According to PET-OMat-S (machine-learned potential), NiAu$_5$ (space group C2/m) has a volume of 16.8 Å³ per atom. According to r2SCAN-L, Fe$_2$CoNi$_3$(10-10) surface (space group P-3m1) (thickness t = 8.5 Å) has a net moment of 1.54 μB per atom. At the r2SCAN+SOC level, the (001) surface of YPt4Ge (space group Pmma) (20.5 Å film) (remark: doubtful: it includes the strain energy of another functional's geometry) shows a surface energy of 0.97 J/m². According to LDA, the (010) surface of Y3Ag2Si4 (space group C2/m) (8.4 Å film) (remark: doubtful: it includes the strain energy of another functional's geometry) has a surface energy of 1.48 J/m². According to HSE06, a (11-20)-oriented film of Rb$_2$YScS$_4$ (thickness t ≈ 8 Å) has an ionization potential of 5.04 eV. At the PBEsol+D3(BJ) level, the (110) surface of Cs2KInCl6 (space group Fm-3m) (15.4 Å film) (remark: doubtful: it includes the strain energy of another functional's geometry) shows a surface energy of 0.28 J/m². At the r2SCAN+SOC level, PtCuAl(110) surface (space group F-43m) (thickness t = 4.1 Å) shows a density of states within about 0.2 eV of the Fermi level of 0.374 states/eV per atom. According to MACE-MPA-0 (machine-learned potential), RuOsPO5 (space group C2/c) has an energy of formation of -1.20 eV per atom. According to r2SCAN, LaPtSi$_2$ (space group Cmcm) has an elastic Debye temperature of 343.5 K. At the r2SCAN-L level, a neutral Si-on-W antisite in TiWSi (space group Pnma) (24-atom cell) shows a density of states within about 0.4 eV of the Fermi level of 0.477 states/eV per atom. At the SevenNet-l3i5 (machine-learned potential) level, the (010) surface of Zr2NiS4 (space group Cm) (5.5 Å film) shows a surface energy of 0.83 J/m². According to PBEsol, Fe$_3$Co$_4$ (space group Fmmm) has a density of states within about 0.4 eV of the Fermi level of 1.088 states/eV per atom, a spin polarisation near the Fermi level of -20.06 % and a largest spin moment on one atom of 2.483 μB. At the HSE06 level, a Li substitutional on Ru (LiRu) in L12 NbRu$_3$ (1 in every 24 substituted) shows a substitution energy of 0.93 eV. According to PBEsol, Rh$_2$CuNiAl$_2$ (space group Fmm2) has a volume of 15.1 Å³ per atom. At the HSE06 level, LaPtGa$_3$(100) surface (space group I4mm) (thickness t = 8.7 Å) shows a work function of 3.95 eV. At the vdW-DF level, a neutral vacant Rh site (VRh) in RhAg$_2$In (space group P4/mmm) (32-atom host supercell, chemical potentials taken from the elemental phases) (remark: doubtful: it includes the strain energy of another functional's geometry) shows a defect formation energy of 0.66 eV.